DFT results

At the r2SCAN+rVV10 level, Sc4SbTe3 in R-3m shows a magnetic moment per atom of 0.00 μB/atom.

At the r2SCAN+rVV10 level, PtMo7Se16 in P1 shows a magnetic moment per atom of 0.00 μB/atom.

At the r2SCAN+rVV10 level, Sr3Ga3N5 in P-1 shows a magnetic moment per atom of 0.00 μB/atom.

According to DFT-r2SCAN, Au2Sn3 in P63/mmc has a magnetic moment per atom of 0.00 μB/atom.

According to r2SCAN+rVV10, CrNbS5 in P21/m (remark: the magnetic order is undecided) has a magnetic moment per atom of 0.38 μB/atom.

At the DFT-r2SCAN level, Heusler Ru2TiGa shows a magnetic moment per atom of 0.00 μB/atom.

According to r2SCANh, Mg16SiC7 in Fm-3m has a magnetic moment per atom of 0.00 μB/atom.

According to DFT-HSE06, Ca5Sb2Te2 in R-3m has a magnetic moment per atom of 0.00 μB/atom.

According to DFT-HSE06, LuWO4 in P-1 has a magnetic moment per atom of 0.00 μB/atom.

At the r2SCAN+rVV10 level, LiTeBr4 in Cccm shows a magnetic moment per atom of 0.00 μB/atom.

According to r2SCAN+rVV10, Te5O4F22 in I41/a has a magnetic moment per atom of 0.00 μB/atom.

According to r2SCAN+rVV10, RbY2AgS4 in Cmcm has a magnetic moment per atom of 0.00 μB/atom.

According to DFT-r2SCAN, Sc4AgZn3 in R-3m has a magnetic moment per atom of 0.00 μB/atom.

At the r2SCAN+rVV10 level, Cs3Pb2Br7 in I4/mmm shows a magnetic moment per atom of 0.00 μB/atom.

According to r2SCAN+rVV10, wurtzite-derived Zn3MoN4 has a magnetic moment per atom of 0.00 μB/atom.

According to DFT-r2SCAN, SrAcIn2 in Fm-3m has a magnetic moment per atom of 0.00 μB/atom.

At the r2SCAN+rVV10 level, La3Mg7In4 in C2/m shows a magnetic moment per atom of 0.00 μB/atom.

At the r2SCAN+rVV10 level, Ho2CuGe4O12 in P-1 (remark: 4f moments left out; the magnetic order is undecided) shows a magnetic moment per atom of 0.05 μB/atom.

According to DFT-r2SCAN, Li2UO4 in Pnma has a magnetic moment per atom of 0.00 μB/atom.

At the DFT-r2SCAN level, NiOs in P4/mmm shows a magnetic moment per atom of 0.00 μB/atom.

At the DFT-r2SCAN level, Co2Rh3 in R-3m shows a magnetic moment per atom of 0.00 μB/atom.

At the DFT-r2SCAN level, Sc3Te2S2 in C2/m shows a magnetic moment per atom of 0.00 μB/atom.

According to DFT-r2SCAN, ScMg2Ag in Cmcm has a magnetic moment per atom of 0.00 μB/atom.

According to DFT-HSE06, spinel Cu2GeO4 has a magnetic moment per atom of 0.00 μB/atom.

According to DFT-r2SCAN, AlB2-type MoB2 has a magnetic moment per atom of 0.00 μB/atom.

According to DFT-r2SCAN, ZnZr32Te31 in Cm has a magnetic moment per atom of 0.00 μB/atom.

According to DFT-r2SCAN, WRh2 in Pnma has a magnetic moment per atom of 0.00 μB/atom.

At the DFT-r2SCAN level, Zr2GeAs3 in P-4m2 shows a magnetic moment per atom of 0.00 μB/atom.

According to DFT-r2SCAN, V3SiC in Cmcm has a magnetic moment per atom of 0.00 μB/atom.

According to r2SCAN+rVV10, Ag8NiSn3Te4S8 in Cm has a magnetic moment per atom of 0.00 μB/atom.

At the r2SCAN+rVV10 level, Rb6Na4Tl13 in Im-3 shows a magnetic moment per atom of 0.00 μB/atom.

At the HSEsol level, Mg8Hg7PbSi16As32 in I-4 shows a magnetic moment per atom of 0.00 μB/atom.